DFT results

Crystal  Space group  Functional  Bulk modulus [GPa]
Eu8In3  P-1  r2SCAN  23
HfTi2Ga4  I4/mmm  r2SCAN  126
Mg2AlB6  Pbam  r2SCAN  168
Mg3AgBi  P21/m  r2SCAN  45
PrRe4Si2  Cmmm  r2SCAN  177
Ti3Co2Ir  P-3m1  r2SCAN  188
BiP  C2/m  r2SCAN+rVV10  36
Sr2RhAuAl4  Amm2  r2SCAN  58